compound & symmetry & theory & average volume per atom [Å³ per atom] \\
\hline
Cr$_{3}$VO$_{6}$ & No. 148 & r²SCAN+U+rVV10 & 9.8 \\
Ca$_{6}$BiS$_{2}$ClF$_{10}$ & No. 107 & r²SCAN+rVV10 & 15.9 \\